DFT results

Compound	Space group	Case	Method	Remark	Result
aluminum nitride	P6₃mc	lattice Al atom given an initial recoil energy, wurtzite structure, bonded to 4 N, 192-atom cell at 0 K, kicked along [-0.7 1 -0.3 0.12], 50° from pointing at a bonded neighbour, on a line that passes 0.8 Å from the Al atom 3.0 Å ahead, one trajectory after a recoil of 39.1 eV	r²SCAN molecular dynamics	-	PKA displacement at t = 3.36 fs 0.56 Å; PKA displacement at t = 4.72 fs 0.77 Å; PKA displacement at t = 7.54 fs 1.20 Å; PKA displacement at t = 10.54 fs 1.61 Å; PKA displacement at t = 16.61 fs 2.27 Å; PKA displacement at t = 24.52 fs 2.86 Å
hafnium oxide	-	lattice O atom given an initial recoil energy, monoclinic baddeleyite structure, axes a < b < c, β = 99°, bonded to 4 Hf, 192-atom cell at 0 K, kicked along [0.99 -1 -0.94], 71° from pointing at a bonded neighbour, on a line that passes 0.1 Å from the O atom 3.6 Å ahead, one trajectory after a recoil of 14.3 eV	r²SCAN molecular dynamics	may be off, as a trajectory didn't conserve energy well	PKA displacement at t = 2.58 fs 0.34 Å; PKA displacement at t = 4.34 fs 0.56 Å; PKA displacement at t = 6.15 fs 0.78 Å; PKA displacement at t = 9.01 fs 1.12 Å; PKA displacement at t = 13.26 fs 1.56 Å; PKA displacement at t = 18.42 fs 1.99 Å
alumina	-	lattice Al atom given an initial recoil energy, corundum structure, PKA coordinated by 6 O, 190-atom supercell at 0 K, recoil direction about 3° off one of its bonds, toward that neighbor, 3° from the direction to a bonded neighbor, 115° from the c axis, impact parameter 0.1 Å with the O atom 1.9 Å ahead, single trajectory, PKA energy 39.1 eV	r²SCAN molecular dynamics	-	PKA displacement at t = 3.37 fs 0.55 Å; PKA displacement at t = 4.73 fs 0.74 Å; PKA displacement at t = 7.75 fs 0.99 Å; PKA displacement at t = 11 fs 1.08 Å; PKA displacement at t = 15.86 fs 1.13 Å; PKA displacement at t = 24.1 fs 1.05 Å
SiGe	F-43m	recoiling Si atom, bonded to 4 Ge, 144-atom cell at 0 K, kicked along [0.27 -0.77 1], 48° from pointing at a bonded neighbour, on a line that passes 1.0 Å from the Si atom 3.8 Å ahead, one trajectory after a recoil of 11.9 eV	r²SCAN molecular dynamics	-	PKA displacement at t = 3.75 fs 0.34 Å; PKA displacement at t = 5.03 fs 0.45 Å; PKA displacement at t = 7.67 fs 0.67 Å; PKA displacement at t = 11.95 fs 1.00 Å; PKA displacement at t = 16.59 fs 1.33 Å; PKA displacement at t = 24.68 fs 1.86 Å